DFT results

Calculations on Be2CrF6 (P2_1/c, no. 14) with r2SCAN+U+rVV10 yield an atomic volume of 12.0 Å³ per atom. With r2SCAN, we obtain for CuZnGa4S8 (P1, no. 1) an atomic volume of 20.8 Å³ per atom. With PBE0, we obtain for BaSc2F8 (C2, no. 5) an atomic volume of 15.2 Å³ per atom. With HSE06, we obtain for Li2ZnSiS4 (I-4, no. 82) an atomic volume of 19.5 Å³ per atom.